Simulation summary

LAK on r²SCAN geometries predicts that an H on metal at interstitial H (charge -1) in amorphous oxide of Ga and Zn in the atomic ratio 5:1 (remark: such values missed their lab check, which had only other elements; a learned potential made the glass; some sites include a lasting rearrangement of the glass; most sites probably have a lower form) has an avg. absolute ²H QCC (C_Q, 32 sites) of 0.077 MHz, an unsigned quadrupolar coupling C_Q of the ²H nucleus, lowest value among 32 sites of 0.040 MHz, an upper end of the range of ²H C_Q magnitudes at 32 sites of 0.129 MHz, a 1σ spread in the magnitude of C_Q(²H) across 32 sites of 0.019 MHz, a size of the quadrupole coupling C_Q of ²H, mean over the 9 sites where it's bonded to 1 Ga of 0.079 MHz and a size of the quadrupole coupling C_Q of ²H, mean over the 9 sites where it's bonded to 2 Ga of 0.084 MHz.

r2SCAN gives a hydroxyl's H at interstitial H (charge -1; with two electrons trapped on metals) in amorphous oxide of In and Zn in the atomic ratio 1:5 (remark: such values missed their lab check, which had only other elements; a learned potential made the glass; most sites may ionize in a larger cell; some sites include a lasting rearrangement of the glass; most sites are probably less stable than at charge +1) a ²H NQCC magnitude abs(C_Q), averaged over the 11 sites where its O is bonded to 3 Zn of 0.229 MHz.